{"formula": "Mg4P6N12S", "sg": "I-43m", "xc": "DFT-r2SCAN", "shear modulus of elasticity [GPa]": 78, "modulus of elasticity [GPa]": 201}
{"formula": "cubic Ir3Sn7", "sg": "Im-3m", "xc": "DFT-PBEsol", "shear modulus of elasticity [GPa]": 72, "modulus of elasticity [GPa]": 181}
{"formula": "tetragonal AgCuHgSnTe4", "sg": "I-4", "xc": "r2SCAN+rVV10", "shear modulus of elasticity [GPa]": 16, "modulus of elasticity [GPa]": 43}
{"formula": "skutterudite Ge3Ir2Se3", "xc": "DFT-r2SCAN", "shear modulus of elasticity [GPa]": 77, "modulus of elasticity [GPa]": 190}
{"formula": "Hg2SnGeP4", "sg": "I-4", "xc": "DFT-r2SCAN", "shear modulus of elasticity [GPa]": 36, "modulus of elasticity [GPa]": 92}
{"formula": "hexagonal Cu5Ge", "sg": "P-62m", "xc": "DFT-r2SCAN", "shear modulus of elasticity [GPa]": 41, "modulus of elasticity [GPa]": 114}
{"formula": "CdZnSi2As4", "sg": "I-4", "xc": "r2SCAN+rVV10", "shear modulus of elasticity [GPa]": 41, "modulus of elasticity [GPa]": 103}
{"formula": "rhombohedral Gd6IrO12", "sg": "R-3", "xc": "DFT-r2SCAN", "shear modulus of elasticity [GPa]": 67, "modulus of elasticity [GPa]": 175}